r²SCAN predicts that Co$_{4}$IrRu$_{2}$ (space group R3m, #160) (remark: doubtful) has a formation energy of 0.14 eV/atom.
r²SCAN gives neutral interstitial nitrogen in Pd$_{2}$Ca$_{3}$ (space group P4/mbm, #127) (30-atom simulation cell, Pd-rich chemical potentials) a formation energy of -1.63 eV.
r²SCAN gives the (110) InNb$_{2}$Ti$_{2}$ surface (space group C2/m, #12) (thickness t = 12.7 Å) a surface energy of 2.04 J/m2.
optB88-vdW gives a two-dimensional structure of MoWTa$_{2}$O$_{11}$ (space group R3m, #160) (number of layers: 2) (remark: doubtful) an electron affinity of 6.22 eV.
HSE gives antimony on the silicon site (site 2 of 2) in Y$_{2}$Mg$_{3}$Si$_{3}$N$_{8}$ (space group Pm, #6) (1-in-6 replacement) a calculated widest gap near the Fermi level of 1.890 eV and a calculated gap between filled and empty levels of 0.000 eV.
HSE predicts that RhCoNb$_{6}$ (space group Pm$\bar{3}$, #200) has a Poisson's ratio (Hill average) of 0.306, a longitudinal speed of sound in a polycrystal of 6.200 km/s, a transverse speed of sound in a polycrystal of 3.278 km/s and an elastic Debye temperature of 429.5 K.
r²SCAN gives Be2SnSiSb4 (space group I-4) a bulk modulus of 57 GPa.
r2SCAN+SOC gives the (001) surface of Hf2Nb2C3 (space group C2/m) (5.3 Å film) (remark: doubtful: it includes the strain energy of another functional's geometry) a surface energy of 2.46 J/m2.